Calculated properties

α-cristobalite SiO2(101) with 4.9 single silanols per nm², band of the Si-O stretch of O bonded to Hf and Si (mixed with the bend of OH bonded to Si; the higher in wavenumber of 2 such; one mode per cell) at the reacting site after the step Hf-O-H* + SiH(NMe2)3 → Hf-O-SiH(NMe2)2* + HNMe2 (earlier: HfCl4 binds at O-H and loses Cl as HCl, then H2O replaces the grafted group's Cl with OH, releasing HCl (three times)), 1.6 nm² cell by r²SCAN+rVV10 (remark: the product may have lower forms) => average length of the stretching bonds 1.604 Å, Cartesian IFC between the bonded atoms in the bond direction 27.0 eV/Å², relative contribution of the named vibration to the band 34 %